DFT results

Crystal; Space group; Case; Method; Remark; Enthalpy of formation [eV/atom]
ordered ScTe0.5Se0.5; P-6m2; -; PET-OMat-S (machine-learned potential); -; -1.37
Hf2ZrCoCu2Al3; Amm2; -; WC; doubtful: it includes the strain energy of another functional's geometry; -0.48
Mg2LaAs2; P-3m1; -; r2SCAN+SOC; doubtful: it includes the strain energy of another functional's geometry; -1.13
Ge2O3; R-3; 2D sheet, 1-layer; r2SCAN; doubtful: it includes the strain energy of another functional's geometry; -1.56
LaAu2Ag2; I4/mmm; -; HSE06; doubtful: it includes the strain energy of another functional's geometry; -0.45
Mg2SnGe2O8; C2/m; -; PBEsol; -; -2.05
Ta2Nb2As7P; P1; -; r2SCAN; -; -0.60
Rb4GeO4; P-1; -; r2SCAN; -; -1.79
K2Sb2STe2Se; P1; -; mBEEF; doubtful: it includes the strain energy of another functional's geometry; -0.69
Mn3Fe5; Pmm2; -; rev-vdW-DF2; doubtful: it includes the strain energy of another functional's geometry; -0.04
Zr2Ti3Ge4; P21/c; -; SevenNet-0 (machine-learned potential); -; -0.85
BaLaPd2Sb2; P-3m1; -; WC; doubtful: it includes the strain energy of another functional's geometry; -1.04
SnWMoS6; Cm; -; rVV10; -; -0.59
BaCaO2; Pnma; -; MACE-MPA-0 (machine-learned potential); -; -2.79
La4Fe4Si3Ge5; Cm; -; HSE06; doubtful: it includes the strain energy of another functional's geometry; -0.30
CoGaGe; Pnma; -; LDA; -; -0.23
Y2IrIn; P4/mmm; -; r2SCAN+SOC; doubtful: it includes the strain energy of another functional's geometry; -0.77
Mo2GaC MAX phase; P63/mmc; -; LDA; doubtful: it includes the strain energy of another functional's geometry; -0.16
Nb2Mo6CN7; P3m1; -; HSE06; doubtful: it includes the strain energy of another functional's geometry; -0.57
BeAg2SnTe2S2; C2; -; HSE06; -; -0.38
TaW3GeSi7; P4mm; -; SevenNet-l3i5 (machine-learned potential); -; -0.31
Y2MnSe2S2; Imma; -; r2SCAN; doubtful: it includes the strain energy of another functional's geometry; -1.93
In6Ga2PtO8; Fm-3m; -; r2SCAN; -; -1.67
LaScO3; R-3c; -; r2SCAN; -; -3.86